compound, space group, method, remark, result
triclinic C32H26O6, "P-1, no. 2", r²SCAN+rVV10 shifted to the HSE06 gap, -, refractive index at long wavelengths 1.86; electronic permittivity 3.45; refractive index at 589 nm 1.94; birefringence at long wavelengths 0.426; birefringence at 589 nm 0.499; Abbe number 10
monoclinic BaSn2Cl6, "C2/m, no. 12", DFT-r2SCAN, -, r2SCAN gap without the coupling 3.51 eV
Li2SrGeS4, I-42m, DFT-r2SCAN, -, electron mass (in the ab plane) 0.49 m_e; electron mass (along c) 0.41 m_e
cubic In7GaP8, "F-43m, no. 216", r²SCAN+rVV10 shifted to the HSE06 gap, -, refractive index at long wavelengths 3.02; electronic permittivity 9.13; refractive index at 589 nm 3.41; onset of direct absorption at 1 per μm 1.45 eV; calculated onset above band gap 0.04 eV; onset of direct absorption at 10 per μm 2.74 eV
tetragonal Ta2NbMn, "P4/mmm, no. 123", DFT-r2SCAN, -, mean Bader basin volume (Ta) 16.7 Å³; mean Bader basin volume (Nb) 16.5 Å³; mean Bader basin volume (Mn) 14.5 Å³
orthorhombic Sr2RhAg, "Amm2, no. 38", DFT-r2SCAN, -, unscreened plasma energy of free electrons 1.59 eV; least unscreened plasma energy over polarisations 1.51 eV; lowest plasmon 5.65 eV; plasmonic quality −ε1/ε2 at 633 nm 0.13; sunlight absorbed by an opaque piece 47 %; daylight through a 10 nm film 34 %
Ba2PdBi2, C2/m, r²SCAN+rVV10, -, colour CIELAB (L*) 70; colour CIELAB (a*) -2; colour CIELAB (b*) 0.00; colour CIELAB (C*) 2
TaCoRhGa, F-43m, DFT-r2SCAN, -, "electrons per atom (filled shells, Ta 5d) 3.9; band centre from the Fermi level (filled shells, Ta 5d) -3.38 eV; electrons per atom (filled shells, Co 3d) 7.8; band centre from the Fermi level (filled shells, Co 3d) -2.67 eV; electrons per atom (filled shells, Rh 4d) 8.2; band centre from the Fermi level (filled shells, Rh 4d) -3.74 eV"
Ba(H2S)(SH)2, Pmc21, r²SCAN+rVV10, -, hole density of states mass 6.2 m_e; effective density of valence states at 300 K 3.9e+20 per cm³; distance to the next valence band 0.00 eV
AgTaF6, P42/mcm, DFT-r2SCAN, -, calculated least direct gap 3.98 eV; calculated band gap with spin-orbit coupling 3.83 eV
tetragonal V5W2Ir, "I4/mmm, no. 139", DFT-r2SCAN, -, volume 13.9 Å³ per atom
tetragonal NaMg4Pd5, "P4/mmm, no. 123", DFT-r2SCAN, -, unscreened plasma energy of free electrons 5.90 eV; least unscreened plasma energy over polarisations 5.46 eV; lowest plasmon 6.80 eV; plasmonic quality −ε1/ε2 at 633 nm 0.84; sunlight absorbed by an opaque piece 28 %; daylight through a 10 nm film 36 %
NiPd4Zn5, P4/mmm, DFT-r2SCAN, -, mean Bader charge (Ni) -0.19 e; mean Bader charge (Pd) -0.48 e; mean Bader charge (Zn) 0.43 e
monoclinic Sr2NiV11O22, "Pm, no. 6", r²SCAN+U shifted to the HSE06 gap, -, refractive index at long wavelengths 2.70; electronic permittivity 7.30; refractive index at 589 nm 2.83; birefringence at long wavelengths 0.244; birefringence at 589 nm 0.725; onset of direct absorption at 1 per μm 1.49 eV
tetragonal SrMgBiF, "P4/nmm, no. 129", r²SCAN+rVV10, -, mean Bader basin volume (Sr) 18.9 Å³; mean Bader basin volume (Mg) 7.5 Å³; mean Bader basin volume (Bi) 54.6 Å³; mean Bader basin volume (F) 14.9 Å³
Cu5SnP, P4/mmm, DFT-r2SCAN, "metallic, and in good metals electrons carry most of the heat", bulk over shear modulus 2.81; longitudinal sound speed 4.83 km/s; transverse sound speed 2.37 km/s; mean sound speed 2.66 km/s; Debye temperature 331 K; minimum lattice thermal conductivity 0.93 W/(m K)
monoclinic K2HgSiS4, "C2, no. 5", r²SCAN+rVV10, -, electron effective mass 0.87 electron masses
monoclinic C17H18O4, "Cc, no. 9", r²SCAN+rVV10, -, hole mass (along b) 3.0 m_e; hole mass (at 2° from c) 4.5 m_e; hole mass (at 2° from the normal to the bc plane) 34 m_e
bismuthinite (Bi2S3), Pnma, r²SCAN+rVV10, -, elastic constant (C11) 43.3 GPa; elastic constant (C12) 22.8 GPa; elastic constant (C13) 18.9 GPa; elastic constant (C22) 94.3 GPa; elastic constant (C23) 28.7 GPa; elastic constant (C33) 68.7 GPa
Pd2TiTe6, C2/m, r²SCAN+rVV10, -, states at the Fermi level per eV per atom of its element (Pd 4d) 0.38; states at the Fermi level per eV per atom of its element (Ti 3d) 0.98; states at the Fermi level per eV per atom of its element (Te 5s) 0.017; states at the Fermi level per eV per atom of its element (Te 5p) 0.53
cubic Li6NiBr8, "Fm-3m, no. 225", r²SCAN+U, -, field gradient Vzz (Li) 0.00 ×10²¹ V/m²; field gradient Vzz (Ni) -0.024 ×10²¹ V/m²; field gradient's asymmetry (Ni) 0.00; quadrupole coupling size (Ni) 0.094 MHz; highest NQR line (Ni) 0.047 MHz
tetragonal MoMnPt2, "P4/mmm, no. 123", DFT-r2SCAN, -, states at the Fermi level per eV per atom of its element (Mo 4d) 0.54; states at the Fermi level per eV per atom of its element (Mn 3d) 0.26; states at the Fermi level per eV per atom of its element (Pt 5d) 0.25
tetragonal Y2Ir4ZnGa3, "P-4m2, no. 115", DFT-r2SCAN, -, mean Bader charge (Y) 1.88 e; mean Bader charge (Ir) -1.34 e; mean Bader charge (Zn) 0.32 e; mean Bader charge (Ga) 0.43 e
WHBr6, P-1, r²SCAN+U+rVV10, -, mean Bader charge (W) 1.99 e; mean Bader charge (H) 0.29 e; mean Bader charge (Br) -0.38 e